Calculated properties

At the ωB97X-D3(BJ) level, an intermediate of the gas-phase ligand exchange YCl3 + AlH(CH3)2 → YHCl2 + Al(CH3)2Cl (singlet, with both the old and the new bonds) shows a Y-Cl distance (bond that the reaction breaks) of 2.57 Å, a Y-Cl Mayer bond order (bond that the reaction breaks) of 0.63, a Al-H distance (bond that the reaction breaks) of 1.71 Å, a Al-H Mayer bond order (bond that the reaction breaks) of 0.45, a Y-H distance (bond that the reaction forms) of 2.10 Å and a Y-H Mayer bond order (bond that the reaction forms) of 0.48.